DFT results

Within SCAN, Mn2LiNaCl6 (No. 146) (remark: doubtful: it includes the strain energy of another functional's geometry) is found to have a ΔHf of -1.78 eV/atom. Within PET-OMAD-S (machine-learned potential), CdZnK6H10 (No. 121) is found to have a ΔHf of -0.22 eV/atom.